Relaxed structures from a DFT study of Ge on Ga's site at the threading edge (a-type) dislocation in GaN (P63mc)

They can include metastable forms and reference structures, such as a clean host or a free molecule. Learned potentials proposed many of the starting structures, and made any amorphous part.

The defect in the dipole's cell (Ga339GeN340, net moment 1 μB), relaxed in r2SCAN:
680
Lattice="27.1075 0 -0.0001 1.6682 27.6389 -0.0003 0 0 10.3674" pbc="T T T"
Ga 19.438 0.179 0.003
Ga 22.791 0.18 0.001
Ga 16.043 0.347 0.005
Ga 26.207 0.356 0.001
Ga 2.513 0.547 0.001
Ga 12.653 0.541 0.002
Ga 5.91 0.705 0.001
Ga 9.269 0.705 0.001
Ga 17.814 2.948 -0.001
Ga 21.126 2.892 -0.001
Ga 0.713 3.093 -0.001
Ga 14.457 3.106 -0.001
Ga 4.134 3.293 -0.001
Ga 7.597 3.472 0.001
Ga 21.159 8.383 -0.001
Ga 24.291 8.407 0
Ga 27.401 8.52 0
Ga 19.64 11.192 -0.001
Ga 22.708 11.16 0.001
Ga 25.767 11.246 0.001
Ga 21.181 13.931 0.002
Ga 24.226 13.962 0.006
Ga 27.221 14.174 -0.001
Ga 19.704 16.774 0.005
Ga 25.677 16.885 0.005
Ga 1.535 17.162 0
Ga 4.568 17.339 0
Ga 18.427 19.79 0.005
Ga 26.996 19.875 0.003
Ga 15.407 19.98 0
Ga 2.952 20.054 0.001
Ga 12.324 20.112 0
Ga 6.069 20.154 0
Ga 9.202 20.174 0
Ga 17.308 22.638 0.002
Ga 14.075 22.804 -0.001
Ga 7.613 22.915 -0.001
Ga 10.844 22.9 -0.001
Ga 22.775 25.021 0.014
Ga 19.28 25.24 0.017
Ga 26.273 25.253 0.003
Ga 15.899 25.416 0.002
Ga 2.577 25.453 0.001
Ga 5.933 25.596 0
Ga 9.247 25.642 0
Ga 12.556 25.578 0
Ga 21.274 19.271 0.095
Ga 20.401 22.554 0.11
N 21.16 8.39 1.949
N 24.292 8.414 1.949
N 18.036 8.454 1.948
N 27.403 8.532 1.947
N 14.946 8.597 1.946
N 3.334 8.748 1.938
N 11.932 8.811 1.934
N 6.16 9.155 1.89
N 9.116 9.197 1.885
N 19.647 11.21 1.94
N 22.706 11.177 1.941
N 25.758 11.265 1.941
N 16.616 11.351 1.941
N 1.654 11.47 1.939
N 13.624 11.556 1.937
N 4.586 11.783 1.924
N 10.691 11.833 1.92
N 7.634 11.929 1.917
N 21.188 13.958 1.932
N 24.214 13.99 1.937
N 18.183 14.099 1.935
N 27.202 14.195 1.937
N 15.204 14.315 1.937
N 3.058 14.469 1.935
N 12.227 14.534 1.933
N 6.098 14.633 1.931
N 9.18 14.652 1.931
N 22.706 16.694 1.909
N 19.725 16.821 1.929
N 25.664 16.897 1.935
N 16.77 17.072 1.934
N 1.519 17.182 1.94
N 13.774 17.266 1.938
N 4.558 17.352 1.939
N 7.641 17.42 1.939
N 10.727 17.389 1.939
N 21.295 19.526 1.883
N 24.093 19.55 1.885
N 18.406 19.813 1.928
N 27.008 19.887 1.941
N 15.394 19.994 1.939
N 2.957 20.061 1.942
N 12.318 20.12 1.943
N 6.069 20.157 1.944
N 9.2 20.177 1.945
N 20.506 22.449 1.936
N 24.969 22.483 1.937
N 17.297 22.626 1.949
N 28.241 22.695 1.948
N 22.79 0.149 1.971
N 19.441 0.151 1.972
N 16.044 0.319 1.969
N 26.206 0.321 1.965
N 2.511 0.514 1.964
N 12.652 0.513 1.966
N 5.908 0.683 1.969
N 9.266 0.686 1.97
N 17.816 2.927 1.964
N 21.126 2.874 1.963
N 24.443 2.915 1.963
N 0.713 3.062 1.963
N 14.456 3.081 1.964
N 4.133 3.26 1.968
N 11.051 3.283 1.968
N 7.595 3.463 1.982
N 19.517 5.632 1.958
N 22.765 5.62 1.958
N 16.255 5.722 1.959
N 26.037 5.688 1.959
N 2.258 5.845 1.963
N 12.942 5.89 1.962
N 5.678 6.116 1.974
N 9.528 6.165 1.973
N 4.377 22.835 1.952
N 14.063 22.797 1.952
N 7.612 22.905 1.953
N 10.838 22.892 1.953
N 22.784 24.978 1.987
N 19.285 25.204 1.978
N 26.279 25.218 1.967
N 2.579 25.423 1.96
N 15.894 25.393 1.963
N 5.931 25.574 1.961
N 9.244 25.625 1.962
N 12.552 25.56 1.962
Ga 19.461 2.006 2.593
Ga 22.785 2.006 2.593
Ga 16.101 2.155 2.595
Ga 26.162 2.158 2.593
Ga 2.462 2.349 2.596
Ga 12.713 2.352 2.596
Ga 5.894 2.538 2.599
Ga 9.296 2.543 2.599
Ga 21.136 4.718 2.592
Ga 17.865 4.771 2.592
Ga 24.413 4.758 2.592
Ga 0.629 4.895 2.593
Ga 14.557 4.916 2.592
Ga 4.023 5.091 2.598
Ga 11.173 5.119 2.596
Ga 7.588 5.323 2.636
Ga 19.577 7.473 2.593
Ga 22.733 7.46 2.593
Ga 25.888 7.525 2.594
Ga 16.44 7.561 2.593
Ga 1.902 7.665 2.595
Ga 13.345 7.711 2.593
Ga 4.932 7.877 2.595
Ga 10.343 7.919 2.591
Ga 21.166 10.223 2.593
Ga 24.257 10.248 2.594
Ga 18.089 10.291 2.592
Ga 15.051 10.439 2.591
Ga 27.324 10.367 2.594
Ga 3.227 10.584 2.589
Ga 12.059 10.649 2.586
Ga 6.145 10.948 2.588
Ga 9.143 10.981 2.585
Ga 19.646 13.036 2.59
Ga 22.707 12.998 2.592
Ga 25.763 13.09 2.593
Ga 16.63 13.189 2.589
Ga 1.658 13.305 2.589
Ga 13.647 13.399 2.586
Ga 4.621 13.594 2.59
Ga 10.676 13.641 2.588
Ga 7.645 13.725 2.589
Ga 21.179 15.771 2.584
Ga 24.232 15.8 2.592
Ga 18.179 15.932 2.588
Ga 27.227 16.022 2.591
Ga 15.214 16.159 2.586
Ga 3.087 16.295 2.591
Ga 6.117 16.449 2.591
Ga 12.22 16.359 2.589
Ga 9.179 16.468 2.59
Ga 22.666 18.491 2.584
Ga 19.787 18.668 2.582
Ga 25.645 18.708 2.588
Ga 16.846 18.917 2.585
Ga 1.485 19.015 2.592
Ga 13.824 19.101 2.589
Ga 4.54 19.18 2.591
Ga 7.641 19.246 2.59
Ga 10.747 19.218 2.59
Ga 18.889 21.611 2.573
Ga 26.713 21.702 2.588
Ga 15.636 21.819 2.583
Ga 2.8 21.886 2.586
Ga 6.014 21.987 2.588
Ga 9.222 22.008 2.588
Ga 12.426 21.95 2.587
Ga 20.952 24.162 2.611
Ga 24.606 24.291 2.597
Ga 17.535 24.445 2.586
Ga 28.042 24.515 2.589
Ga 14.183 24.628 2.588
Ga 4.293 24.666 2.589
Ga 7.6 24.741 2.59
Ga 10.884 24.728 2.589
Ga 22.773 26.87 2.594
Ga 19.369 27.026 2.6
Ga 26.205 27.056 2.592
Ga 15.973 27.225 2.593
Ga 2.516 27.254 2.592
Ga 5.91 27.414 2.592
Ga 12.595 27.402 2.592
Ga 9.256 27.47 2.593
Ga 7.651 8.443 2.715
Ga 23.761 21.224 2.687
N 19.581 7.472 4.54
N 22.732 7.462 4.541
N 25.881 7.526 4.539
N 16.45 7.556 4.538
N 1.885 7.66 4.534
N 13.368 7.697 4.532
N 4.901 7.854 4.523
N 10.382 7.891 4.519
N 7.656 8.152 4.509
N 21.167 10.216 4.535
N 24.261 10.24 4.535
N 18.086 10.278 4.534
N 15.048 10.419 4.532
N 27.329 10.355 4.534
N 3.237 10.566 4.529
N 12.054 10.628 4.526
N 6.162 10.904 4.505
N 9.131 10.94 4.502
N 19.642 13.02 4.528
N 22.711 12.988 4.529
N 25.772 13.08 4.531
N 16.621 13.168 4.529
N 1.675 13.286 4.53
N 13.633 13.374 4.529
N 4.638 13.569 4.522
N 10.662 13.617 4.52
N 7.647 13.703 4.516
N 21.181 15.751 4.519
N 24.231 15.797 4.527
N 18.175 15.911 4.524
N 27.237 16.005 4.529
N 15.202 16.132 4.529
N 3.099 16.275 4.53
N 12.208 16.339 4.529
N 6.122 16.433 4.528
N 9.174 16.453 4.527
N 22.662 18.487 4.497
N 19.775 18.629 4.507
N 25.637 18.699 4.522
N 16.836 18.886 4.526
N 1.482 18.998 4.535
N 13.818 19.083 4.534
N 4.539 19.169 4.535
N 7.639 19.238 4.536
N 10.743 19.207 4.536
N 23.615 21.303 4.527
N 18.814 21.6 4.529
N 26.696 21.705 4.546
N 15.628 21.816 4.545
N 2.796 21.889 4.545
N 6.012 21.991 4.544
N 9.221 22.011 4.544
N 12.424 21.951 4.545
N 19.461 2.025 4.559
N 22.789 2.029 4.558
N 16.105 2.175 4.558
N 26.164 2.191 4.555
N 2.463 2.383 4.558
N 12.713 2.381 4.56
N 5.895 2.562 4.568
N 9.294 2.566 4.568
N 21.138 4.731 4.551
N 17.868 4.785 4.551
N 24.413 4.776 4.55
N 0.625 4.92 4.551
N 14.565 4.933 4.551
N 4.019 5.12 4.56
N 11.179 5.143 4.56
N 7.592 5.334 4.593
N 20.988 24.167 4.577
N 24.615 24.315 4.566
N 17.535 24.472 4.556
N 28.04 24.537 4.555
N 14.183 24.647 4.553
N 4.291 24.686 4.552
N 10.883 24.743 4.552
N 7.599 24.756 4.552
N 22.778 26.889 4.569
N 19.38 27.036 4.566
N 26.21 27.092 4.557
N 2.518 27.288 4.555
N 15.973 27.256 4.558
N 5.911 27.441 4.558
N 12.592 27.427 4.559
N 9.255 27.491 4.558
Ga 19.437 0.168 5.186
Ga 22.789 0.175 5.184
Ga 16.051 0.331 5.187
Ga 26.207 0.358 5.185
Ga 2.514 0.548 5.185
Ga 12.654 0.54 5.185
Ga 5.91 0.705 5.185
Ga 9.269 0.706 5.185
Ga 17.815 2.945 5.183
Ga 21.124 2.889 5.183
Ga 24.443 2.938 5.182
Ga 0.713 3.094 5.183
Ga 14.46 3.102 5.182
Ga 4.134 3.294 5.183
Ga 11.053 3.313 5.182
Ga 7.597 3.472 5.184
Ga 19.518 5.638 5.181
Ga 22.764 5.628 5.181
Ga 16.26 5.729 5.178
Ga 26.033 5.7 5.179
Ga 2.252 5.858 5.175
Ga 12.951 5.897 5.173
Ga 5.681 6.14 5.171
Ga 9.527 6.194 5.169
Ga 18.037 8.444 5.182
Ga 21.159 8.384 5.183
Ga 24.29 8.408 5.183
Ga 27.4 8.521 5.183
Ga 14.953 8.581 5.181
Ga 3.329 8.728 5.182
Ga 11.944 8.787 5.179
Ga 6.196 9.1 5.161
Ga 9.092 9.142 5.157
Ga 19.641 11.196 5.182
Ga 22.707 11.165 5.184
Ga 16.608 11.333 5.181
Ga 25.764 11.251 5.184
Ga 1.667 11.449 5.181
Ga 13.617 11.533 5.178
Ga 4.61 11.754 5.176
Ga 10.675 11.804 5.174
Ga 7.638 11.904 5.173
Ga 21.182 13.945 5.179
Ga 24.216 13.981 5.181
Ga 18.173 14.085 5.179
Ga 27.219 14.174 5.183
Ga 15.19 14.292 5.178
Ga 3.08 14.446 5.181
Ga 12.213 14.511 5.179
Ga 6.11 14.616 5.18
Ga 9.177 14.636 5.179
Ga 22.684 16.712 5.16
Ga 19.727 16.824 5.171
Ga 25.673 16.885 5.18
Ga 16.763 17.051 5.178
Ga 1.534 17.161 5.182
Ga 13.768 17.247 5.181
Ga 4.568 17.338 5.183
Ga 7.644 17.41 5.182
Ga 10.723 17.377 5.182
Ga 21.273 19.618 5.215
Ga 24.062 19.574 5.151
Ga 18.415 19.792 5.169
Ga 27 19.877 5.177
Ga 15.402 19.982 5.181
Ga 2.955 20.055 5.184
Ga 12.322 20.113 5.183
Ga 6.07 20.154 5.184
Ga 9.202 20.174 5.183
Ga 24.945 22.485 5.166
Ga 17.308 22.639 5.188
Ga 28.236 22.707 5.179
Ga 4.377 22.848 5.182
Ga 14.07 22.805 5.182
Ga 7.614 22.915 5.183
Ga 10.842 22.9 5.183
Ga 22.769 24.999 5.192
Ga 19.307 25.177 5.195
Ga 26.277 25.257 5.186
Ga 15.903 25.415 5.185
Ga 2.579 25.455 5.184
Ga 5.934 25.596 5.184
Ga 9.247 25.642 5.184
Ga 12.556 25.578 5.183
Ga 20.558 22.317 5.254
N 26.205 0.319 7.149
N 2.51 0.513 7.148
N 17.817 2.927 7.148
N 21.126 2.873 7.147
N 24.443 2.914 7.147
N 0.713 3.061 7.147
N 14.456 3.081 7.148
N 19.517 5.632 7.141
N 22.765 5.62 7.141
N 16.256 5.722 7.143
N 26.037 5.688 7.143
N 2.258 5.845 7.146
N 12.942 5.89 7.146
N 21.16 8.39 7.132
N 24.292 8.415 7.132
N 18.037 8.454 7.132
N 27.403 8.533 7.13
N 14.946 8.597 7.129
N 3.333 8.748 7.122
N 11.932 8.811 7.118
N 6.159 9.156 7.074
N 9.116 9.197 7.068
N 19.649 11.212 7.124
N 22.707 11.178 7.125
N 16.616 11.35 7.124
N 25.756 11.267 7.124
N 1.654 11.471 7.122
N 13.625 11.556 7.121
N 4.586 11.783 7.107
N 10.691 11.833 7.104
N 7.633 11.929 7.1
N 21.195 13.965 7.114
N 24.209 13.997 7.115
N 18.183 14.095 7.117
N 27.2 14.196 7.121
N 15.205 14.316 7.121
N 3.057 14.47 7.119
N 12.227 14.534 7.117
N 6.097 14.633 7.115
N 9.18 14.652 7.115
N 22.713 16.729 7.116
N 19.724 16.806 7.103
N 25.665 16.898 7.115
N 16.772 17.075 7.12
N 1.518 17.184 7.123
N 13.775 17.267 7.121
N 4.557 17.353 7.122
N 7.64 17.42 7.122
N 10.727 17.39 7.122
N 21.314 19.464 7.118
N 24.06 19.517 7.111
N 18.417 19.816 7.107
N 26.993 19.886 7.12
N 15.398 19.994 7.122
N 2.953 20.062 7.126
N 12.32 20.12 7.128
N 6.067 20.157 7.128
N 9.2 20.177 7.129
N 20.538 22.43 7.131
N 24.958 22.467 7.127
N 17.305 22.624 7.143
N 28.235 22.692 7.135
N 4.375 22.835 7.136
N 14.064 22.797 7.137
N 7.611 22.905 7.137
N 10.838 22.892 7.137
N 2.578 25.421 7.144
N 15.895 25.392 7.147
N 5.931 25.573 7.145
N 9.244 25.625 7.146
N 12.552 25.56 7.145
N 22.79 0.148 7.154
N 19.442 0.15 7.155
N 16.045 0.317 7.151
N 12.652 0.512 7.15
N 5.908 0.683 7.153
N 9.266 0.686 7.154
N 4.133 3.26 7.151
N 11.051 3.282 7.152
N 7.595 3.463 7.165
N 5.678 6.116 7.157
N 9.529 6.165 7.156
N 22.784 24.978 7.169
N 19.286 25.197 7.157
N 26.276 25.213 7.151
Ge 22.654 18.484 7.723
Ga 19.765 18.638 7.737
Ga 18.913 21.618 7.737
Ga 19.462 2.006 7.776
Ga 22.785 2.006 7.775
Ga 16.101 2.154 7.777
Ga 26.161 2.157 7.777
Ga 2.462 2.348 7.78
Ga 12.713 2.351 7.779
Ga 5.894 2.538 7.783
Ga 9.296 2.543 7.782
Ga 21.136 4.718 7.775
Ga 17.865 4.771 7.775
Ga 24.413 4.758 7.775
Ga 0.629 4.894 7.777
Ga 14.557 4.916 7.775
Ga 4.023 5.091 7.782
Ga 11.173 5.119 7.78
Ga 7.588 5.323 7.819
Ga 19.577 7.473 7.776
Ga 22.733 7.46 7.777
Ga 25.888 7.525 7.777
Ga 16.44 7.561 7.776
Ga 1.902 7.665 7.778
Ga 13.345 7.711 7.776
Ga 4.932 7.877 7.779
Ga 10.343 7.919 7.775
Ga 21.167 10.223 7.776
Ga 24.257 10.247 7.777
Ga 18.089 10.292 7.775
Ga 15.051 10.439 7.774
Ga 27.323 10.368 7.777
Ga 3.227 10.584 7.773
Ga 12.06 10.649 7.77
Ga 6.145 10.948 7.771
Ga 9.143 10.981 7.769
Ga 19.649 13.037 7.772
Ga 22.708 12.997 7.776
Ga 25.761 13.091 7.774
Ga 16.63 13.187 7.771
Ga 1.657 13.305 7.773
Ga 13.648 13.399 7.77
Ga 4.62 13.594 7.774
Ga 10.676 13.641 7.772
Ga 7.645 13.725 7.772
Ga 21.166 15.764 7.77
Ga 24.25 15.793 7.778
Ga 18.174 15.925 7.763
Ga 27.23 16.021 7.774
Ga 15.214 16.161 7.769
Ga 3.086 16.296 7.774
Ga 6.116 16.449 7.774
Ga 12.22 16.36 7.772
Ga 9.178 16.469 7.774
Ga 25.66 18.698 7.784
Ga 16.852 18.923 7.766
Ga 1.481 19.017 7.774
Ga 13.826 19.102 7.771
Ga 4.537 19.18 7.774
Ga 7.64 19.246 7.774
Ga 10.747 19.218 7.773
Ga 26.706 21.699 7.777
Ga 15.64 21.82 7.763
Ga 2.798 21.887 7.772
Ga 6.013 21.987 7.772
Ga 9.223 22.008 7.772
Ga 12.427 21.95 7.77
Ga 20.946 24.161 7.757
Ga 24.6 24.289 7.778
Ga 17.537 24.445 7.765
Ga 28.041 24.513 7.774
Ga 14.184 24.628 7.771
Ga 4.292 24.666 7.773
Ga 7.599 24.741 7.773
Ga 10.884 24.728 7.773
Ga 22.773 26.869 7.775
Ga 19.37 27.024 7.771
Ga 26.204 27.054 7.775
Ga 15.974 27.225 7.775
Ga 2.515 27.252 7.776
Ga 5.909 27.414 7.776
Ga 12.595 27.402 7.776
Ga 9.256 27.47 7.776
Ga 7.651 8.443 7.899
Ga 23.709 21.248 7.874
N 22.713 18.42 9.591
N 19.461 2.032 9.742
N 22.79 2.032 9.741
N 16.102 2.184 9.74
N 26.164 2.19 9.738
N 2.463 2.382 9.742
N 12.712 2.382 9.743
N 21.138 4.733 9.734
N 17.868 4.787 9.734
N 24.414 4.777 9.734
N 0.625 4.919 9.735
N 14.564 4.936 9.735
N 4.019 5.119 9.744
N 11.179 5.143 9.743
N 19.581 7.473 9.724
N 22.733 7.462 9.724
N 25.882 7.526 9.722
N 16.449 7.556 9.721
N 1.886 7.659 9.717
N 13.368 7.698 9.715
N 4.901 7.854 9.707
N 10.382 7.891 9.703
N 7.656 8.152 9.693
N 21.167 10.214 9.718
N 24.262 10.239 9.719
N 18.085 10.277 9.717
N 15.046 10.418 9.716
N 27.331 10.353 9.717
N 3.238 10.566 9.712
N 12.053 10.629 9.71
N 6.162 10.904 9.689
N 9.131 10.94 9.685
N 19.64 13.017 9.71
N 22.714 12.984 9.713
N 25.778 13.073 9.712
N 16.616 13.164 9.712
N 1.676 13.286 9.713
N 13.632 13.375 9.712
N 4.639 13.57 9.705
N 10.662 13.617 9.704
N 7.647 13.704 9.7
N 21.178 15.74 9.698
N 24.256 15.773 9.703
N 18.161 15.897 9.702
N 27.238 16.007 9.712
N 15.201 16.134 9.712
N 3.099 16.276 9.713
N 12.208 16.339 9.712
N 6.122 16.434 9.711
N 9.174 16.453 9.711
N 19.745 18.589 9.667
N 25.629 18.701 9.707
N 16.85 18.895 9.71
N 1.477 19 9.717
N 13.823 19.084 9.718
N 4.537 19.17 9.719
N 7.639 19.238 9.719
N 10.744 19.207 9.719
N 23.523 21.306 9.715
N 18.88 21.596 9.715
N 26.668 21.7 9.733
N 15.641 21.814 9.727
N 2.787 21.889 9.729
N 6.01 21.991 9.728
N 9.222 22.011 9.728
N 12.429 21.951 9.728
N 20.972 24.244 9.738
N 24.603 24.313 9.747
N 17.538 24.473 9.739
N 28.035 24.534 9.738
N 14.184 24.646 9.736
N 4.289 24.685 9.736
N 10.883 24.742 9.735
N 7.598 24.756 9.735
N 19.372 27.067 9.742
N 26.208 27.09 9.741
N 2.516 27.286 9.739
N 15.972 27.257 9.741
N 5.911 27.44 9.741
N 12.592 27.426 9.742
N 9.255 27.491 9.742
N 5.895 2.562 9.752
N 9.294 2.565 9.752
N 7.591 5.334 9.777
N 22.779 26.9 9.752
Ga 6.196 9.099 10.345
Ga 9.092 9.142 10.34
Ga 24.06 19.593 10.341
Ga 24.904 22.478 10.35
Ga 24.444 2.94 10.366
Ga 11.053 3.313 10.366
Ga 19.518 5.639 10.364
Ga 22.764 5.628 10.365
Ga 16.26 5.73 10.362
Ga 26.034 5.699 10.363
Ga 2.252 5.858 10.359
Ga 12.95 5.898 10.356
Ga 5.682 6.14 10.355
Ga 9.527 6.194 10.352
Ga 18.037 8.443 10.366
Ga 14.952 8.58 10.365
Ga 3.329 8.728 10.366
Ga 11.943 8.788 10.362
Ga 16.606 11.33 10.365
Ga 1.668 11.449 10.365
Ga 13.616 11.533 10.362
Ga 4.611 11.754 10.36
Ga 10.675 11.805 10.358
Ga 7.638 11.904 10.357
Ga 18.167 14.073 10.366
Ga 15.189 14.292 10.362
Ga 3.081 14.446 10.365
Ga 12.213 14.512 10.363
Ga 6.11 14.616 10.363
Ga 9.177 14.636 10.363
Ga 22.711 16.638 10.364
Ga 16.76 17.053 10.362
Ga 13.766 17.248 10.365
Ga 7.644 17.41 10.366
Ga 10.723 17.377 10.366
Ga 28.221 22.703 10.361
Ga 4.373 22.847 10.366
